DFT results

* one boron atom incorporated on the nickel sublattice of NiSi at 1.6 Å below the Ni/Si-terminated (010) face, cell edges b₀ < a₀ < c₀, B sits off the site in the optimized structure: RPBE on rescaled rev-vdW-DF2 geometries (remark: the same calculation in rev-vdW-DF2 missed its lab check on pure metals) E_f(B_Ni) vs. BH₃(g) − 3/2 H₂(g) and FM solid Ni 1.37 eV, impurity segregation energy, E(this site) − E(same site type 5.0 Å deep) -0.63 eV
* single Ta-for-Mo substitution 3.1 Å under the terminating Si plane of tetragonal MoSi₂(112): r2SCAN+rVV10 on rescaled rev-vdW-DF2 geometries (remark: the same calculation in rev-vdW-DF2 missed its lab check on pure metals) substitution energy E_sub (Ta on the Mo site, elemental solid reference states) 0.50 eV, impurity segregation energy, E(this site) − E(same site type 5.0 Å deep) -0.07 eV